First-principles data

* Au3Ge (#221): DFT-PBEsol formation energy 0.1 eV per atom
* ordered Sc0.5In0.5N (#59): DFT-HSE06 calculated smallest direct gap 3.135 eV
* ordered Mg0.25Cd0.5Hg0.25Se (#121), -2.4% biaxial strain in the (001) plane: DD-r²SCANH calculated smallest direct gap 1.895 eV
* ordered In0.4Al0.6As (#160): DFT-PBEsol elastic constant C13 35.63 GPa, elastic constant C33 125.0 GPa, elastic constant C44 29.30 GPa, Poisson's ratio (Hill average) 0.280, Vickers hardness (empirical estimate) 5.049 GPa, longitudinal speed of sound in a polycrystal 4.888 km/s
* In2Al5Sb7 (#160): DFT-PBEsol lowest optical phonon at the zone centre (negative if imaginary) 23.39 cm⁻¹
* TaCoGe (P4/nmm), +0.75% uniaxial strain along [001]: HISS calculated band gap 0.0 eV
* CaCu4As2 (R-3m), +4.5% shear strain between [0001] and [1-100]: PET-OMAD-S (machine-learned potential) (remark: without LO-TO splitting) highest zone-center phonon frequency 230 cm⁻¹
* Cd3Zn3S2Se4 (#156), -0.8% uniaxial strain along [1-100]: DFT-r2SCAN lowest optical phonon at the zone centre (negative if imaginary) 24.27 cm⁻¹